DFT results

At the GGA-PBEsol level, C2 Sn1 Ta1 in #156 ((4,4) superlattice) shows a mean density of states in a window of roughly ±0.4 eV centred on E<sub>F</sub> of 0.251 states/eV per atom.

According to GGA-PBE, MnP-type PdGe in #62 has a formation enthalpy of -0.46 eV/atom.

At the GGA-PBEsol level, Mg1 Pb1 Se2 in #186 shows a volume of 31.6 A^3/atom.

According to PET-OMAD-S (machine-learned potential), CuPt-ordered GaAs<sub>0.5</sub>Sb<sub>0.5</sub> has a volume of 25.6 A^3/atom.

At the MACE-MPA-0 (machine-learned potential) level, Zr4C2SeS in P-3m1 (2 + 2 superlattice) shows a bulk modulus B<sub>0</sub> of 161 GPa.

At the WC level, HfZrMo2N4 in P-6m2 (1 + 1 superlattice) shows a mean density of states in a window of roughly ±0.4 eV centred on E<sub>F</sub> of 0.292 states/eV per atom.

At the DFT-LDA level, C1 Hf1 N1 Ti1 in #156 ((3,3) superlattice) shows a volume of 10.5 A^3/atom.

According to GGA-PBE, LaYSc2O6 in P-3m1 (1 + 1 superlattice) has a formation enthalpy of -3.49 eV/atom.

At the rev-vdW-DF2 level, ordered W<sub>0.5</sub>Mo<sub>0.5</sub>Se<sub>0.5</sub>S<sub>0.5</sub>Te in #156 ((2,2) superlattice) shows a crystallographic density D<sub>x</sub> of 8.128 g cm⁻³, an average nearest-neighbor distance of 2.573 Å, a lattice parameter a of 3.382 Å, a unit-cell parameter c of 26.65 Å, a mean bond length at the Se site for 3-fold coordination of 2.548 Å and a mean bond length at the S site for 3-fold coordination of 2.444 Å.

At the rev-vdW-DF2 level, ordered NbS<sub>0.5</sub>Se<sub>0.5</sub>Te in #156 shows a volume of 23.8 A^3/atom.

At the GFN1-xTB (tight binding) level, Al2AsP in P3m1 (3 + 3 superlattice) shows a G<sub>VRH</sub> of 32.46 GPa, a Hill-averaged Young's modulus of 84.12 GPa, an isotropic Poisson ratio (VRH) of 0.296, a H<sub>V</sub> (empirical estimate) of 4.902 GPa, a v<sub>L</sub> (polycrystal) of 6.021 km/s and a S-wave velocity of the polycrystalline material of 3.243 km/s.

According to PET-OMat-S (machine-learned potential), Co1 Cu2 Ni2 Pt1 in #156 ((1,1) superlattice) has a volume of 12.2 A^3/atom.

According to r2SCAN meta-GGA, a sheet of ZrS2 (two layers, parallel, S over Zr) has an ionization potential (IP) of 6.69 eV.

At the PBE+D3(BJ) level, a two-dimensional crystal of ordered In<sub>0.5</sub>Ga<sub>0.5</sub>Se shows a lattice parameter a of 3.889 Å, an average nearest-neighbor distance of 2.572 Å and a thickness between the outermost atoms of 5.129 Å.

At the GGA-PBEsol level, K1 La1 O6 Sn2 in #123 shows a formation enthalpy of -2.24 eV/atom.

According to DFT-LDA, a two-dimensional crystal of Se1 Te1 V1 (bilayer, 180° twist, Se above a hollow site) (remark: doubtful) has a mean density of states in a window of roughly ±0.2 eV centred on E<sub>F</sub> of 0.800 states/eV per atom and a spin polarization near the Fermi level of -6.36 %.

According to PET-OMAD-S+D3(BJ) (machine-learned potential), a sheet of InTe (two layers, parallel, Te over In) has a bilayer E<sub>bind</sub> per unit area of 0.495 J m⁻².

At the PBE+D3(BJ) level, TaWS4 in P-6m2 shows a formation enthalpy of -1.06 eV/atom.

At the vdW-DF-cx level, Nb1 Se4 W1 in #187 shows a volume of 20.8 A^3/atom.

At the DFT-LDA level, a two-dimensional crystal of Mo1 Te2 shows an ionization potential (IP) of 5.10 eV.

At the GGA-PBE level, In2AlGaN4 in P2221 (2 + 2 superlattice) shows a mean bond length at the Ga site for 4-fold coordination of 1.977 Å.

According to r2SCAN meta-GGA, WGeSi in I4mm (remark: doubtful: it includes the strain energy of another functional's geometry) has a formation enthalpy of -0.07 eV/atom.

According to GGA-PBEsol, ordered InP<sub>0.5</sub>Sb<sub>0.25</sub>As<sub>0.25</sub> in #25 ((2,2) superlattice) has a volume of 28.3 A^3/atom.

According to GGA-PBE, Hf1 N2 Sc1 in #123 ((1,1) superlattice) has a crystallographic density D<sub>x</sub> of 9.034 g cm⁻³, an average nearest-neighbor distance of 2.259 Å, a lattice parameter a of 3.199 Å, a unit-cell parameter c of 4.517 Å, a mean bond length at the Hf site for 6-fold coordination of 2.261 Å and a mean bond length at the Sc site for 6-fold coordination of 2.261 Å.

At the GGA-PBE level, DyLuPt2Bi2 in P-4m2 (1 + 1 superlattice) shows a formation enthalpy of -0.98 eV/atom.

At the r2SCAN+rVV10 level, a two-dimensional crystal of S2 Sn1 (two monolayers stacked with a 180° twist, sulfur above sulfur) shows an electron affinity χ of 5.33 eV.

According to SCAN, CdZnSSe in P3m1 has a m<sub>h</sub>* (harmonic average over directions) of 0.339 m0.

According to DFT-LDA, MoVS4 in P-6m2 has a mean density of states in a window of roughly ±0.4 eV centred on E<sub>F</sub> of 0.405 states/eV per atom and a maximum spin magnetic moment on a single atom of 0.005 μB.

At the MACE-MPA-0 (machine-learned potential) level, Fe1 Hf1 Ni1 in #115 ((2,2) superlattice) shows a G<sub>VRH</sub> of 70.07 GPa, a Hill-averaged Young's modulus of 184.8 GPa, an isotropic Poisson ratio (VRH) of 0.319, a v<sub>L</sub> (polycrystal) of 4.776 km/s, a S-wave velocity of the polycrystalline material of 2.464 km/s and a Debye temperature Θ<sub>D</sub> from the average sound velocity of 340.4 K.

According to GGA-PBEsol, 2H-CuScO<sub>2</sub> has a CBM effective mass of 0.99 m0.

At the r2SCAN+D3(BJ) level, a two-dimensional crystal of Bi2 S3 (bilayer, 0° twist, S atop Bi) shows an ionization potential (IP) of 6.31 eV.

At the r2SCAN meta-GGA level, Ge2 Pd2 Sr1 in #139 shows a formation enthalpy of -0.74 eV/atom.